First-principles data

amorphous InGaZnO4 of low density (5.53 g/cm³), Ga atom (bonded to 4 O; 3.85 Å from the defect) (the higher in coupling of 2 such) at interstitial H (charge -1; as a hydroxyl; nearest metals Ga at 2.4 Å, Ga at 2.5 Å, Zn at 2.5 Å, Zn at 2.7 Å and In at 2.9 Å) / DFT-r2SCAN (remark: such values missed their lab check; a learned potential made the glass; metals trap two of the electrons, and in HSE06 such forms are almost never as stable as charge +1; includes a lasting rearrangement of the glass) / ⁷¹Ga NMR quadrupolar coupling parameter C_Q 13.9 MHz / η (EFG) 0.81
non-crystalline Ga₂O₃, Ga atom (bonded to 5 O at 1.87 to 2.08 Å), defect-free, melt-quenched sample 1 / LAK on r2SCAN geometries (remark: such values missed their lab check; a learned potential made the glass) / ⁷¹Ga NMR quadrupolar coupling parameter C_Q 7.6 MHz